At the r²SCAN level, triclinic Ba4VN4 in P-1 shows a mean Bader basin volume (Ba) of 30.5 Å³, a mean Bader basin volume (V) of 8.1 Å³ and a mean Bader basin volume (N) of 18.8 Å³. At the r²SCAN+rVV10 level, monoclinic RbFeNbTe3 in P2_1/m shows a mean Bader basin volume (Rb) of 28.5 Å³, a mean Bader basin volume (Fe) of 14.3 Å³, a mean Bader basin volume (Nb) of 15.6 Å³ and a mean Bader basin volume (Te) of 38.5 Å³. At the r²SCAN+U level, monoclinic ordered Sr0.75Ca1.25MnFeO6 in Cm shows a mean Bader basin volume (Sr) of 14.6 Å³, a mean Bader basin volume (Ca) of 11.3 Å³, a mean Bader basin volume (Mn) of 6.6 Å³, a mean Bader basin volume (Fe) of 6.6 Å³ and a mean Bader basin volume (O) of 11.7 Å³. At the r²SCAN level, LaVO4 in P4/nbm shows a mean Bader basin volume (La) of 18.1 Å³, a mean Bader basin volume (V) of 7.0 Å³ and a mean Bader basin volume (O) of 13.8 Å³. At the r²SCAN+U level, tetragonal In3CrF6 in P4/mnc shows a mean Bader basin volume (In) of 26.7 Å³, a mean Bader basin volume (Cr) of 7.5 Å³ and a mean Bader basin volume (F) of 14.4 Å³. According to r²SCAN, cubic Mg4Ir7Si6 in Im-3m has a mean Bader basin volume (Mg) of 5.3 Å³, a mean Bader basin volume (Ir) of 21.4 Å³ and a mean Bader basin volume (Si) of 13.5 Å³. At the r²SCAN level, rhombohedral K2SrCr2O8 in R-3m shows a mean Bader basin volume (K) of 17.8 Å³, a mean Bader basin volume (Sr) of 17.3 Å³, a mean Bader basin volume (Cr) of 7.0 Å³ and a mean Bader basin volume (O) of 15.8 Å³. According to r²SCAN+rVV10, orthorhombic Cd3PCl3 in Pnma has a mean Bader basin volume (Cd) of 20.5 Å³, a mean Bader basin volume (P) of 27.2 Å³ and a mean Bader basin volume (Cl) of 29.8 Å³. At the r²SCAN level, monoclinic Li2YMnSe4 in P2/m shows a mean Bader basin volume (Li) of 3.9 Å³, a mean Bader basin volume (Y) of 14.5 Å³, a mean Bader basin volume (Mn) of 12.0 Å³ and a mean Bader basin volume (Se) of 33.7 Å³. According to r²SCAN, orthorhombic Pb2PtO6 in Pnnm has a mean Bader basin volume (Pb) of 14.9 Å³, a mean Bader basin volume (Pt) of 12.4 Å³ and a mean Bader basin volume (O) of 13.8 Å³. At the r²SCAN level, Ti2TaZn6 in P6/mmm shows a mean Bader basin volume (Ti) of 11.8 Å³, a mean Bader basin volume (Ta) of 16.4 Å³ and a mean Bader basin volume (Zn) of 15.8 Å³. According to r²SCAN, monoclinic NiCu5 in Cm has a mean Bader basin volume (Ni) of 11.4 Å³ and a mean Bader basin volume (Cu) of 11.2 Å³. According to r²SCAN, monoclinic YZrO3 in C2 has a mean Bader basin volume (Y) of 13.0 Å³, a mean Bader basin volume (Zr) of 13.8 Å³ and a mean Bader basin volume (O) of 14.1 Å³. According to r²SCAN+rVV10, trigonal RbTlRhCl6 in P312 has a mean Bader basin volume (Rb) of 28.5 Å³, a mean Bader basin volume (Tl) of 25.4 Å³, a mean Bader basin volume (Rh) of 13.0 Å³ and a mean Bader basin volume (Cl) of 31.8 Å³. According to r²SCAN+U, NiSn3F9 in Cc has a mean Bader basin volume (Ni) of 8.8 Å³, a mean Bader basin volume (Sn) of 21.5 Å³ and a mean Bader basin volume (F) of 15.2 Å³. At the r²SCAN+U level, monoclinic Sr2CuPtO6 in P2_1/c shows a mean Bader basin volume (Sr) of 15.5 Å³, a mean Bader basin volume (Cu) of 8.4 Å³, a mean Bader basin volume (Pt) of 11.1 Å³ and a mean Bader basin volume (O) of 12.1 Å³. At the r²SCAN level, CaSiAs2 in C2/c shows a mean Bader basin volume (Ca) of 14.9 Å³, a mean Bader basin volume (Si) of 13.1 Å³ and a mean Bader basin volume (As) of 33.5 Å³. According to r²SCAN, orthorhombic KSr2RuO5 in Immm has a mean Bader basin volume (K) of 19.3 Å³, a mean Bader basin volume (Sr) of 16.8 Å³, a mean Bader basin volume (Ru) of 9.8 Å³ and a mean Bader basin volume (O) of 14.6 Å³. At the r²SCAN level, hexagonal BaSr2Al6 in P6/mmm shows a mean Bader basin volume (Ba) of 29.7 Å³, a mean Bader basin volume (Sr) of 22.4 Å³ and a mean Bader basin volume (Al) of 31.8 Å³. According to r²SCAN, trigonal BaMgGa2Sn2 in P-3m1 has a mean Bader basin volume (Ba) of 29.9 Å³, a mean Bader basin volume (Mg) of 8.2 Å³, a mean Bader basin volume (Ga) of 25.3 Å³ and a mean Bader basin volume (Sn) of 35.9 Å³. According to r²SCAN, tetragonal BaPtAuAs2 in P4/nmm has a mean Bader basin volume (Ba) of 24.1 Å³, a mean Bader basin volume (Pt) of 22.6 Å³, a mean Bader basin volume (Au) of 23.0 Å³ and a mean Bader basin volume (As) of 20.0 Å³. According to r²SCAN, hexagonal V4AlC2As in P-6m2 has a mean Bader basin volume (V) of 9.5 Å³, a mean Bader basin volume (Al) of 17.5 Å³, a mean Bader basin volume (C) of 10.9 Å³ and a mean Bader basin volume (As) of 17.5 Å³. According to r²SCAN, monoclinic BaLa2Ti3O10 in P2_1/m has a mean Bader basin volume (Ba) of 25.1 Å³, a mean Bader basin volume (La) of 17.1 Å³, a mean Bader basin volume (Ti) of 6.9 Å³ and a mean Bader basin volume (O) of 13.3 Å³. According to r²SCAN+rVV10, monoclinic CsHgSiTe3 in C2/m has a mean Bader basin volume (Cs) of 38.8 Å³, a mean Bader basin volume (Hg) of 30.7 Å³, a mean Bader basin volume (Si) of 16.1 Å³ and a mean Bader basin volume (Te) of 45.5 Å³. At the r²SCAN level, trigonal LiSr2TcH6 in P-3m1 shows a mean Bader basin volume (Li) of 3.1 Å³, a mean Bader basin volume (Sr) of 19.5 Å³, a mean Bader basin volume (Tc) of 18.1 Å³ and a mean Bader basin volume (H) of 10.0 Å³. At the r²SCAN level, monoclinic Na2BiPuS4 in P2/m shows a mean Bader basin volume (Na) of 9.6 Å³, a mean Bader basin volume (Bi) of 21.8 Å³, a mean Bader basin volume (Pu) of 20.5 Å³ and a mean Bader basin volume (S) of 32.5 Å³. At the r²SCAN level, Li2P3 in C2/m shows a mean Bader basin volume (Li) of 3.8 Å³ and a mean Bader basin volume (P) of 26.3 Å³. According to r²SCAN, tetragonal SrRuAgP in P4/nmm has a mean Bader basin volume (Sr) of 20.0 Å³, a mean Bader basin volume (Ru) of 16.7 Å³, a mean Bader basin volume (Ag) of 28.5 Å³ and a mean Bader basin volume (P) of 22.0 Å³. At the r²SCAN level, Ba3Sr2 in P21/m shows a mean Bader basin volume (Ba) of 60.7 Å³ and a mean Bader basin volume (Sr) of 67.2 Å³. At the r²SCAN+U level, triclinic Fe10OF19 in P1 shows a mean Bader basin volume (Fe) of 9.6 Å³, a mean Bader basin volume (O) of 14.2 Å³ and a mean Bader basin volume (F) of 13.3 Å³. According to r²SCAN, tetragonal Ti2Mn2RhIrSi2 in P-4m2 has a mean Bader basin volume (Ti) of 8.5 Å³, a mean Bader basin volume (Mn) of 11.6 Å³, a mean Bader basin volume (Rh) of 17.1 Å³, a mean Bader basin volume (Ir) of 19.6 Å³ and a mean Bader basin volume (Si) of 12.0 Å³. At the r²SCAN level, RaPt2O6 in P-31m shows a mean Bader basin volume (Ra) of 30.1 Å³, a mean Bader basin volume (Pt) of 12.1 Å³ and a mean Bader basin volume (O) of 14.6 Å³.